Computed values

Compound  Symmetry  Case  Theory  Remark  Result
solid Mo(C5H12N2S)(CO)5 (C5H12N2S has SMILES CN(C)C(=S)N(C)C)  -  molecular crystal, sp. gr. P21/c, Z(primitive) = 4  r2SCAN+rVV10//rev-vdW-DF2  the same calculation in rev-vdW-DF2 missed its lab check on differences between like compounds  electronic energy change on sublimation (no vibrational terms) 140.2 kJ mol⁻¹; ΔH_subl at T = 298 K 134.8 kJ mol⁻¹
breaking of the silicon-silicon bond in Si(OH)F2-SiH3 (a molecular model of silicon) by the F⁻ ion in water  -  extra explicit waters: 3, etchant: 1 M, mechanism: associative  ωB97M-V/SMD//B3LYP-D4  this method missed its lab check; in ωB97M-V/SMD it lies below a neighboring minimum, so is no barrier from that side  free energy of the Si–F bond-forming transition state TS1 relative to the isolated reactants at 25 °C 11.9 kJ mol⁻¹
SiMeCl3 adsorbed on bare Ge(100), with buckled dimers (p(2×2))  -  adsorbed as the whole molecule, 0.78 per square nanometre  r2SCAN+rVV10  this method missed its lab check; at best metastable, as a reacted form is lower in r2SCAN+rVV10  adsorption energy (negative if bound) -0.48 eV
the (-311) twin boundary in monoclinic HfO2  -  -  r²SCAN  -  distance from the center of the largest interstitial hole to the nearest nucleus 2.25 Å
gaseous CrO2⁺  -  doublet, cation of: chromium dioxide  ωB97X-D3(BJ)  -  harmonic vibrational frequency of mode 1 of 3 (ascending order) 395 cm^-1; harmonic vibrational frequency of mode 2 of 3 (ascending order) 1012 cm^-1; harmonic vibrational frequency of mode 3 of 3 (ascending order) 1030 cm^-1
Si(100)-(2×1), with one OH and one H on each dimer, and every OH on the same side of the row  -  recoil ejection of Si(OH) from the surface, recoil group: whole Si(OH), direction: outward normal, Si-Si bonds to surface: 3, depth of group's Si below highest atom: 2.04 Å, cell: 1.18 nm², temperature: 0 K  r²SCAN  this method missed its lab check on differences between elements' cohesive energies  energy to remove a neutral Si(OH) fragment to infinity without any relaxation 6.32 eV
L12 ScIr3  Pm-3m  (110) top surface, current in that plane and perpendicular to [001], single crystal with fully diffuse surfaces  r2SCAN + a Boltzmann size-effect model  not checked against measurements; its bulk resistivity comes from a calculation that missed its lab check  electrical resistivity at T = 295 K for a square cross-section interconnect line with 5 nm width 34.1 μΩ cm; electrical resistivity at T = 295 K for a square cross-section interconnect line with 10 nm width 27.6 μΩ cm; electrical resistivity at T = 295 K for a square cross-section interconnect line with 20 nm width 24.3 μΩ cm
monoclinic indium gallium zinc oxide (InGaZnO4)  P2/m, #10  N interstitial (N_i), ordered cations, spin moment of 1 μB in the +2 charge state and 2 μB in the +1 charge state, with the +2 state in a metastable geometry  HISS  one charge is never the lowest (negative U); other motions may carry the capture; the carrier changes its orbital on the way; such barriers missed their lab check, and real ones can be far lower  Marcus-theory energy barrier to electron capture, initial charge +2 0.16 eV
hexagonal intermetallic SrAu5  P6/mmm, #191  J ∥ [0001] on (11-20), single crystal, Fuchs-Sondheimer-type diffuse surfaces with p = 0  r2SCAN + a Boltzmann size-effect model  not checked against measurements; its bulk resistivity comes from a calculation that missed its lab check  electrical resistivity as a 5 nm thin film at 295 K 14.8 μΩ cm; electrical resistivity as a 10 nm thin film at 295 K 11.5 μΩ cm; electrical resistivity as a 20 nm thin film at 295 K 9.89 μΩ cm
the reaction Al(N(CH3)2)2(acac)* → Al(N(CH3)2)(acac)* + N(CH3)2* on Al-terminated RuAl(100)  -  acac: acetylacetonate  harmonic transition-state theory on rev-vdW-DF2  this method missed its lab check on barriers; the program warned about an electronic state  log₁₀ of the forward rate constant k_f (s⁻¹) at 200 °C 9.4; log₁₀ of the forward rate constant k_f (s⁻¹) at 300 °C 9.9; log₁₀ of the forward rate constant k_f (s⁻¹) at 400 °C 10.2; log10 k_b (s⁻¹ per site, unit coverages) at 300 °C 9.9; common logarithm of the reaction probability per molecule striking the surface from the gas at 300 °C 0.0
amorphous 4:1:1 indium-gallium-zinc oxide  -  O atom (bonded to 3 In and 1 Zn; 2.45 Å from the defect) at interstitial H (charge -1; as a hydroxyl; nearest metals Zn at 2.2 Å, In at 2.4 Å, In at 2.6 Å, Ga at 2.7 Å and Zn at 3.2 Å)  LAK on r2SCAN geometries  such values missed their lab check; a learned potential made the glass; the structure isn't a minimum in HSE06; metals trap two of the electrons, and in HSE06 such forms are almost never as stable as charge +1; includes a lasting rearrangement of the glass  oxygen-17 quadrupolar coupling C_Q -1.40 MHz
c-In2O3  -  Cr on the In site (Cr_In), In site, CN = 6 (O), d_avg = 2.18 Å, M = 2 μB (q = +1), 3 μB (q = 0), metastable at q = +1  HSE  such energies were too low in their lab check  E_em^vert (e⁻ capture, initial q = +1) 0.67 eV; vertical optical ionization energy, electron to the conduction band, initial charge state 0 2.46 eV
zinc-blende SiGe  F-43m  interstitial W, an ordered alloy, net spin 1 μB at charge +1 and 0 μB at charge 0  HSE  such values missed their lab check  relaxation energy in charge state +1, from the equilibrium geometry of charge state 0 0.09 eV; HR factor, q = +1, starting at the q = 0 geometry 5.6; effective phonon energy ħΩ in charge state +1, along the +1/0 configuration coordinate 16 meV; relaxation energy in charge state 0, from the equilibrium geometry of charge state +1 0.09 eV; HR factor, q = 0, starting at the q = +1 geometry 5.1; effective phonon energy ħΩ in charge state 0, along the +1/0 configuration coordinate 19 meV
two-atom system of uncharged Ne and Sc in free space  -  lowest state found, E(AB) − E(A) − E(B)  scalar-relativistic CCSD(T)  not checked against measurements  interatomic potential energy U(r) at r = 0.4 Å 967.7 eV; interatomic potential energy U(r) at r = 0.45 Å 712.6 eV; interatomic potential energy U(r) at r = 0.5 Å 519.7 eV; interatomic potential energy U(r) at r = 0.6 Å 285.3 eV; interatomic potential energy U(r) at r = 0.7 Å 167.9 eV; interatomic potential energy U(r) at r = 0.8 Å 105.8 eV
In-substituted Al0.75Sc0.25N in the layered hexagonal phase, kept flat, with In at 2.08% cation-site occupancy  -  relaxed lattice parameters and positions (zero stress), one Al35Sc12InN48 SQS, no configurational averaging  GGA-PBEsol  not checked against measurements  total energy relative to the wurtzite structure 87.6 meV per formula unit
dried amorphous SiO2 surface exposing strained silicon atoms and bearing 1.4 free OH groups per square nanometer  -  band of the rock of CH3 bonded to Si (mixed with the antisymmetric Si-C stretch of CH3 bonded to Si; the 3rd highest in wavenumber of 3 such; 3 modes per cell) at the reacting site after the step O-H* + SiMe3(NMe2) → O-SiMe3* + HNMe2, 1.5 nm² supercell  r2SCAN+rVV10  such values missed their lab check in r2SCAN+rVV10; one small patch, and a learned potential made the glass; the product may have lower forms  lowest harmonic normal-mode frequency within the band 685 cm^-1; upper end of the band's harmonic frequency range 703 cm^-1
the gas-phase dissociation HiPr-fmd⁺ → iPr-fmd⁺ (rearranged) + H  -  parent molecule: N,N'-diisopropylformamidine  ωB97M-V//ωB97X-D3(BJ)  not checked against measurements  dissociation energy at 0 K 1.83 eV
coherent epitaxial Cu film on Fe(110)  -  -  rev-vdW-DF2  the same calculation in r2SCAN+rVV10 missed its lab check on wetting  film growth energy per atom for ML 1 with unstrained bulk metal as the reference (negative sign = wetting) -0.18 eV; differential formation energy per atom of monolayer 2 (reference: unstrained bulk metal) 0.00 eV; differential formation energy per atom of monolayer 3 (reference: unstrained bulk metal) 0.04 eV; surface energy change Δγ at 1 ML, with the film metal referenced to its bulk -0.51 J/m²; per-atom atomization energy of the first adsorbed monolayer, to free atoms and the bare substrate 3.78 eV; energy per atom for the first ML to go subsurface, under the outermost substrate layer 0.54 eV
H-covered 4H-SiC(0001) surface with steps one bilayer high  -  reaction H* + H* → H2(g) (recombinative desorption) at two neighbouring atoms of a step's edge (C-H and C-H), surface cell area 2.62 nm²  r2SCAN+rVV10  the saddle covers only part of the step  ZPE contribution to the activation energy -0.35 eV
bulk NiCl2  R-3m  etch reaction NiCl2(s) + TMEDA(g) → NiCl2(TMEDA)(g) (TMEDA = tetramethylethylenediamine)  rev-vdW-DF2//r2SCAN+rVV10  only r2SCAN+rVV10 has a lab check's verdict  overall energy of reaction per atom etched 0.06 eV
Si (Fd-3m) with In on 1.56% of the Si sites (7.7×10²⁰ cm⁻³)  -  periodic array of neutral dopants, at the undoped r2SCAN lattice, no spin-orbit coupling  HSE06 on r2SCAN geometries  not checked against measurements  ΔE_VBM (doped minus undoped, host cores aligned) 0.224 eV; VBM spectral weight 83 %; indium character of the valence band edge 8.6 %; doping-induced conduction band edge shift (aligned at the host cores) 0.048 eV; CBM spectral weight 98 %; In character at the bottom of the conduction band 1.6 %
D022 Al3Ta  -  D0_22 structure  RPBE + Boltzmann transport  the same calculation in r2SCAN missed its lab check  ρ_ph along the a axis at 295 K 26.5 μΩ cm; c-axis phonon-limited resistivity at 295 K 26.3 μΩ cm; directionally averaged electron-phonon resistivity at 295 K 26.4 μΩ cm
wurtzite Al0.67Sc0.33N doped with 25% Ga on the cation sites  -  relaxed lattice parameters and positions (zero stress), one Al20Sc16Ga12N48 SQS, no configurational averaging  DFT-LDA  -  cell parameter a 3.251 Å; c 5.018 Å
adsorbed Ti(CH2)(CH3) on the Si termination of C49-TiSi2(021) (indexed with a < c < b)  -  -  rev-vdW-DF2  -  net atoms-in-molecules (AIM) charge of the adsorbate -0.32 e; Δφ on adsorption at 1.36 nm² per adsorbate -0.26 eV; highest unscaled harmonic adsorbate frequency ω_max 2992 cm^-1